[Boltzmann equation in PET-MAD, on a structure that the potential relaxed and DFT didn't] indium selenide In2Se5 (space group I4/m, no. 87), temperature: 300: proportion of lattice thermal conductivity due to interband phonon tunnelling at room temperature (Boltzmann transport, machine-learned interatomic potential) = 6 %, four-phonon scattering fraction for heat-carrying phonons at room temperature (BTE, MLIP) = 15 %, κ-weighted median phonon MFP (MLIP, BTE, 300 K) = 31.5 nm
[Boltzmann equation in PET-MAD, on a structure that the potential relaxed and DFT didn't] sodium tantalum tungsten sulfide NaTaW2S6 (space group P-62m, no. 189), temperature: 300: proportion of lattice thermal conductivity due to interband phonon tunnelling at room temperature (Boltzmann transport, machine-learned interatomic potential) = 1 %, four-phonon scattering fraction for heat-carrying phonons at room temperature (BTE, MLIP) = 12 %, κ-weighted median phonon MFP (MLIP, BTE, 300 K) = 70.3 nm
[Boltzmann equation in PET-MAD, on a structure that the potential relaxed and DFT didn't] LuAsO4 (space group I41/amd), temperature: 300: proportion of lattice thermal conductivity due to interband phonon tunnelling at room temperature (Boltzmann transport, machine-learned interatomic potential) = 3 %, four-phonon scattering fraction for heat-carrying phonons at room temperature (BTE, MLIP) = 5 %, κ-weighted median phonon MFP (MLIP, BTE, 300 K) = 48.3 nm
[Boltzmann equation in PET-OMat, on a structure that the potential relaxed and DFT didn't] lanthanum thorium oxide La2Th2O7 (space group P-4m2, no. 115), temperature: 300: proportion of lattice thermal conductivity due to interband phonon tunnelling at room temperature (Boltzmann transport, machine-learned interatomic potential) = 10 %, four-phonon scattering fraction for heat-carrying phonons at room temperature (BTE, MLIP) = 7 %, κ-weighted median phonon MFP (MLIP, BTE, 300 K) = 12.7 nm
[Boltzmann equation in PET-MAD, on a structure that the potential relaxed and DFT didn't] yttrium arsenate (YAsO4) (space group I4_1/amd, no. 141), temperature: 300, grain: 20: proportion of lattice thermal conductivity due to interband phonon tunnelling at room temperature (Boltzmann transport, machine-learned interatomic potential) = 3 %, four-phonon scattering fraction for heat-carrying phonons at room temperature (BTE, MLIP) = 6 %, κ-weighted median phonon MFP (MLIP, BTE, 300 K) = 35.3 nm, direction-averaged κ_L for 20 nm grains at room temperature from the phonon BTE with an MLIP = 5.54 W/m-K
[Boltzmann equation in PET-MAD, on a structure that the potential relaxed and DFT didn't] Li2CrO4 (space group R-3), temperature: 300: proportion of lattice thermal conductivity due to interband phonon tunnelling at room temperature (Boltzmann transport, machine-learned interatomic potential) = 17 %, four-phonon scattering fraction for heat-carrying phonons at room temperature (BTE, MLIP) = 16 %, κ-weighted median phonon MFP (MLIP, BTE, 300 K) = 32.5 nm
[Boltzmann equation in PET-MAD, on a structure that the potential relaxed and DFT didn't] cesium palladium telluride CsPdTe2 (space group C2/m, no. 12), temperature: 300: proportion of lattice thermal conductivity due to interband phonon tunnelling at room temperature (Boltzmann transport, machine-learned interatomic potential) = 34 %, four-phonon scattering fraction for heat-carrying phonons at room temperature (BTE, MLIP) = 12 %, κ-weighted median phonon MFP (MLIP, BTE, 300 K) = 4.2 nm, MLIP lattice thermal conductivity in the a direction at room temperature from the phonon BTE = 0.31 W/m-K, phononic thermal conductivity κ_ph parallel to the crystallographic b axis at room temperature from the BTE with a machine learning potential (MLP) = 0.16 W/m-K, κ_ph ∥ c (300 K, BTE, ML potential) = 0.34 W/m-K
[Boltzmann equation in PET-MAD, on a structure that the potential relaxed and DFT didn't] Bi6TeO12 (space group R-3, no. 148), temperature: 300: proportion of lattice thermal conductivity due to interband phonon tunnelling at room temperature (Boltzmann transport, machine-learned interatomic potential) = 16 %, four-phonon scattering fraction for heat-carrying phonons at room temperature (BTE, MLIP) = 10 %, κ-weighted median phonon MFP (MLIP, BTE, 300 K) = 22.1 nm
[Boltzmann equation in PET-MAD, on a structure that the potential relaxed and DFT didn't] MgPbGe2O6 (space group C2/c, no. 15), temperature: 300: proportion of lattice thermal conductivity due to interband phonon tunnelling at room temperature (Boltzmann transport, machine-learned interatomic potential) = 15 %, four-phonon scattering fraction for heat-carrying phonons at room temperature (BTE, MLIP) = 7 %, κ-weighted median phonon MFP (MLIP, BTE, 300 K) = 21.2 nm
[Boltzmann equation in PET-MAD, on a structure that the potential relaxed and DFT didn't] potassium sodium thorium phosphide K3Na2ThP3 (space group C2/m, no. 12), temperature: 300: proportion of lattice thermal conductivity due to interband phonon tunnelling at room temperature (Boltzmann transport, machine-learned interatomic potential) = 33 %, four-phonon scattering fraction for heat-carrying phonons at room temperature (BTE, MLIP) = 16 %, κ-weighted median phonon MFP (MLIP, BTE, 300 K) = 6.7 nm
[Boltzmann equation in PET-OMat, on a structure that the potential relaxed and DFT didn't] ThP2 (space group P21/m), temperature: 300: proportion of lattice thermal conductivity due to interband phonon tunnelling at room temperature (Boltzmann transport, machine-learned interatomic potential) = 1 %, four-phonon scattering fraction for heat-carrying phonons at room temperature (BTE, MLIP) = 5 %, κ-weighted median phonon MFP (MLIP, BTE, 300 K) = 34.2 nm
[Boltzmann equation in PET-OMat, on a structure that the potential relaxed and DFT didn't] VPtAl intermetallic (space group F-43m, no. 216), temperature: 300: proportion of lattice thermal conductivity due to interband phonon tunnelling at room temperature (Boltzmann transport, machine-learned interatomic potential) = 0.0 %, four-phonon scattering fraction for heat-carrying phonons at room temperature (BTE, MLIP) = 5 %, κ-weighted median phonon MFP (MLIP, BTE, 300 K) = 237.0 nm